DFT results

Within hybrid DFT (HSE06), the Ti4W(0 1 0) surface [P2_1/m] (6.9 Å film) (remark: doubtful: it includes the strain energy of another functional's geometry) is found to have a γ_surf of 2.3 J/m².